We ran r²SCAN+U on Ba4Nb3VO12 [Im-3m] and found that its net magnetization is 0.1 Bohr magnetons per atom. When Na2Co3O6 [C2/m] is calculated with r²SCAN+U, the net magnetization is 0.0 Bohr magnetons per atom. When Zn2Cr3O8 [P-1] is calculated with r²SCAN+U, the net magnetization is 0.5 Bohr magnetons per atom. We ran r²SCAN+U on NiFe(BO3)2 [R-3] and found that its net magnetization is 0.6 Bohr magnetons per atom. When Pb2VBr6 [R-3] is calculated with r²SCAN+U+rVV10, the net magnetization is 0.0 Bohr magnetons per atom. When Ti2FePt9 [P4/mmm] is calculated with DFT (r2SCAN), the net magnetization is 0.0 Bohr magnetons per atom. When Cu2CoFe3(PO4)6 [P1] is calculated with r²SCAN+U, the net magnetization is 0.2 Bohr magnetons per atom. When YNpCl6 [C2] is calculated with r²SCAN+rVV10, the net magnetization is 0.5 Bohr magnetons per atom. When MnZr2Se4 [C2/m] is calculated with DFT (r2SCAN), the net magnetization is 0.0 Bohr magnetons per atom. We ran DFT (r2SCAN) on AgMnSe2 [Pm] and found that its net magnetization is 0.0 Bohr magnetons per atom. When Ti3MnRh2Ga3 [P-62m] is calculated with DFT (r2SCAN), the net magnetization is 0.0 Bohr magnetons per atom. We ran DFT (r2SCAN) on Ba2PtInO6 [R-3m] and found that its net magnetization is 0.1 Bohr magnetons per atom.